r2SCAN predicts that substitutional Ag (AgC) in cubic diamond (C) (neutral charge state, spin magnetic moment 3 μB) has a silver–carbon distance for the 4 closest carbon neighbors of 1.90 angstrom and an Ag–C bond-stretching force constant (4 nearest C neighbours) of 23.2 eV/Å².
PBEsol predicts that an Ag atom occupying a Si lattice site (AgSi) in 4H-SiC (4H, Si(h) site, neutral charge state, 3 unpaired electrons) (remark: from a small supercell, whose images affect the defect strongly) has a silver–carbon distance for the 3 closest carbon neighbors of 2.11 angstrom, an Ag–C bond-stretching force constant (3 nearest C neighbours) of 6.9 eV/Å², a d(Ag–C) for the 4th nearest C atom of 2.12 angstrom and a bond-stretching force constant k between Ag and its 4th closest C atom of 6.3 eV/Å².